First-principles data

CaFe2(PO4)2 [P21/c, no. 14] was studied in r2SCAN+U, where its volume equals 11.7 Å³/atom.
Within HSE06+D3, ZrW7S16 [R3m, no. 160] is found to have a volume of 17.0 Å³/atom.
Cu2ZnGeTe2S2 [C2, no. 5] was studied in r2SCAN+rVV10, where its volume equals 22.2 Å³/atom.
PbZrF6 [C2/m, no. 12] was studied in DFT-r2SCAN, where its volume equals 13.9 Å³/atom.
TiPdAu2 [Pmmn] was studied in DFT-r2SCAN, where its volume equals 16.1 Å³/atom.
SrMg8Zn3Te12 [P1, no. 1] was studied in r2SCAN+rVV10, where its volume equals 33.2 Å³/atom.
CsAg2AuTe2 [C2/m, no. 12] was studied in r2SCAN+rVV10, where its volume equals 29.7 Å³/atom.
ScAu4 [I4/m, no. 87] was studied in DFT-r2SCAN, where its volume equals 17.7 Å³/atom.
Ni5Cu4 [P-3m1, no. 164] was studied in DFT-r2SCAN, where its volume equals 10.9 Å³/atom.
Within DFT-r2SCAN, RhNbO4 [I41md, no. 109] is found to have a volume of 11.2 Å³/atom.
TbZn2Ga2 [I4/mmm, no. 139] was studied in DFT-r2SCAN, where its volume equals 17.9 Å³/atom.
Within DFT-r2SCAN, CsSrFe4As4 [P4/mmm] is found to have a volume of 22.1 Å³/atom.
Within DFT-r2SCAN, Zr5Ga2C3 [R-3m] is found to have a volume of 16.2 Å³/atom.
LiCd2InTe4 [I-42m] was studied in r2SCAN+rVV10, where its volume equals 33.9 Å³/atom.
Within r2SCANh, Mg15Zn9Se16S8 [P1, no. 1] (non-spin-polarized) is found to have a volume of 23.7 Å³/atom.
LaY7V8O32 [I-4, no. 82] was studied in r2SCANh, where its volume equals 11.9 Å³/atom.
YCu5Sn [Pnma, no. 62] was studied in DFT-r2SCAN, where its volume equals 15.2 Å³/atom.
Within r2SCANh, CaV3O8 [P21/m, no. 11] is found to have a volume of 12.5 Å³/atom.
Within r2SCANh, AuIrTe4 [P2/m, no. 10] is found to have a volume of 27.4 Å³/atom.
Within DFT-r2SCAN, Li2Ba4Cd3P6 [Cmcm, no. 63] is found to have a volume of 25.2 Å³/atom.
AgIn3As2Se2 [P-4m2, no. 115] was studied in DFT-HSE06, where its volume equals 28.4 Å³/atom.
Within DFT-r2SCAN, Ti36Ni [P-3m1, no. 164] (non-spin-polarized) is found to have a volume of 17.2 Å³/atom.
MnTh4O4Se5 [C2/m, no. 12] was studied in DFT-r2SCAN, where its volume equals 21.8 Å³/atom.
Within DFT-r2SCAN, Mg3In [R-3m, no. 166] is found to have a volume of 22.2 Å³/atom.
Y15Ag16ScSe32 [P1, no. 1] was studied in DFT-HSE06, where its volume equals 24.9 Å³/atom.
Within DFT-r2SCAN, La2IrGe2 [C2/m] is found to have a volume of 24.3 Å³/atom.
rock-salt ZrB [Fm-3m] was studied in DFT-r2SCAN, where its volume equals 14.8 Å³/atom.
Within DFT-r2SCAN, Y3As2Te [P-3m1, no. 164] is found to have a volume of 26.2 Å³/atom.
Within DFT-r2SCAN, Ti3SnO7 [P21, no. 4] is found to have a volume of 12.1 Å³/atom.
Li6MgGa2 [R-3m, no. 166] was studied in r2SCAN+rVV10, where its volume equals 16.3 Å³/atom.
Fe8O9 [P-1, no. 2] was studied in r2SCAN+U, where its volume equals 10.5 Å³/atom.
epsilon-W2C was studied in DFT-r2SCAN, where its volume equals 12.5 Å³/atom.